Calculated properties

DFT (r2SCAN) predicts that Bi2Zr5O13 (P21/c) has a relative area of the most exposed facet family in the Wulff construction of 65 %, a flatness of the crystal's equilibrium form of 3.37, a crystal elongation from the Wulff construction of 1.1, a Wulff shape sphericity Ψ of 0.69 and a 5 nm particle formation energy of -3.009 eV per atom.
DFT (r2SCAN) gives CsTl3Zn2B4O10 (P-1) a relative area of the most exposed facet family in the Wulff construction of 71 %, a flatness of the crystal's equilibrium form of 4.24, a crystal elongation from the Wulff construction of 1.5 and a 5 nm particle formation energy of -1.937 eV per atom.
DFT (r2SCAN) gives CsKCa6Ge2As2 (P2/m) a relative area of the most exposed facet family in the Wulff construction of 79 %, a flatness of the crystal's equilibrium form of 7.35, a crystal elongation from the Wulff construction of 1 and a 5 nm particle formation energy of -0.779 eV per atom.
DFT (r2SCAN) gives TlSi24As8 (P-3m1) a relative area of the most exposed facet family in the Wulff construction of 85 %, a flatness of the crystal's equilibrium form of 10.20 and a crystal elongation from the Wulff construction of 1.
DFT (r2SCAN) predicts that Zr2Ge2SbTe (P4/nmm) has a relative area of the most exposed facet family in the Wulff construction of 88 %, a flatness of the crystal's equilibrium form of 13.50, a crystal elongation from the Wulff construction of 1 and a Wulff shape sphericity Ψ of 0.38.
DFT (r2SCAN) gives Rb3KPd2Te2O10 (Pmmn) (face: (2 1 1)) (remark: with most of the surface rearranged) a relative area of the most exposed facet family in the Wulff construction of 42 %, a flatness of the crystal's equilibrium form of 1.44, a crystal elongation from the Wulff construction of 2.19 and a 5 nm particle formation energy of -1.242 eV per atom.
DFT (r2SCAN) predicts that CsNaCa2Re2O10 (P2_1/m) has a relative area of the most exposed facet family in the Wulff construction of 71 %, a flatness of the crystal's equilibrium form of 6.38, a crystal elongation from the Wulff construction of 1.07 and a 5 nm particle formation energy of -2.286 eV per atom.
r2SCAN+rVV10 gives BaFe2Se3 (Pm) a relative area of the most exposed facet family in the Wulff construction of 23 % and a Wulff shape sphericity Ψ of 0.87.
r2SCAN+rVV10 gives the strontium bismuth oxide Sr3Bi4O9 (P2_1/m) (remark: with most of the surface rearranged) a relative area of the most exposed facet family in the Wulff construction of 39 %, a flatness of the crystal's equilibrium form of 1.31 and a Wulff shape sphericity Ψ of 0.84.
DFT (r2SCAN) predicts that the scandium hafnium nitride ScHf3N4 (Cmmm) (remark: 97% if the elements aren't told apart) has a relative area of the most exposed facet family in the Wulff construction of 64 %.
r2SCAN+U gives Ni2GeO4 (Fd-3m) a relative area of the most exposed facet family in the Wulff construction of 42 %, a flatness of the crystal's equilibrium form of 1 and a crystal elongation from the Wulff construction of 1.
DFT (r2SCAN) gives SrB4N5H (P2_1/c) a relative area of the most exposed facet family in the Wulff construction of 36 % and a flatness of the crystal's equilibrium form of 1.52.
r2SCAN+rVV10 gives CsY3Hf2Zr2N8 (R-3m) a relative area of the most exposed facet family in the Wulff construction of 72 %, a crystal elongation from the Wulff construction of 1, a Wulff shape sphericity Ψ of 0.59 and a 5 nm particle formation energy of -1.735 eV per atom.
DFT (r2SCAN) predicts that the indium tantalum fluoride InTaF6 (P2/c) has a relative area of the most exposed facet family in the Wulff construction of 31 %, a flatness of the crystal's equilibrium form of 1.01, a crystal elongation from the Wulff construction of 1.13 and a 5 nm particle formation energy of -3.122 eV per atom.
DFT (r2SCAN) gives GaTa2Te2 (C2/m) a relative area of the most exposed facet family in the Wulff construction of 49 %, a flatness of the crystal's equilibrium form of 1.61, a crystal elongation from the Wulff construction of 9.9 and a 5 nm particle formation energy of -0.292 eV per atom.
DFT (r2SCAN) gives the barium titanium tin oxide BaTi8Sn7O24 (R3) a relative area of the most exposed facet family in the Wulff construction of 74 %, a crystal elongation from the Wulff construction of 1 and a 5 nm particle formation energy of -2.587 eV per atom.